Calculated properties

triclinic C6H11Cd2Cl5N2O3 (P-1, no. 2) by r2SCAN+rVV10 -> mean electron mass 7.90 electron masses
rhombohedral Mg2FeRuO6 (R3, no. 146) by r2SCAN+U -> shear modulus 89.8 GPa, Young's modulus 231 GPa, Poisson ratio 0.29, density 4.89 g/cm³, hydrostatic bulk modulus 181 GPa, universal anisotropy index 0.08